{"formula": "amorphous InGaZnO4", "case": "O atom (neighbours Ga at 1.85 Å (which has 4 O), Zn at 1.91 Å (4 O), In at 2.16 Å (5 O); 1.68 Å from the defect) at an O vacancy (charge +2; the missing O was bonded to 1 In, 1 Ga and 2 Zn; nearest metals Zn at 1.9 Å, Ga at 2.0 Å, Zn at 2.4 Å, In at 2.5 Å and Ga at 3.2 Å)", "xc": "DFT (r2SCAN)", "remark": "not checked against measurements; a learned potential made the glass; without the cell's charged background, about 0.2 eV higher per unit of positive charge; with the core hole its sign may differ", "initial-state chemical shift of the O 1s binding energy from its mean in the defect-free film [eV]": 0.23, "initial-state oxygen 1s core-electron binding energy minus that of the same atom without the defect [eV]": 0.74}